compound & symmetry & functional & formation energy [eV/atom] \\
\hline
Ti$_2$SiGe & P2/m & DFT (r2SCAN) & -0.50 \\